Simulation summary

Q: What does r²SCAN+rVV10 give for Se2Br (space group C2/m)?
A: The D_calc is 4.74 g/cm^3 and the E_coh is 2.34 eV atom⁻¹.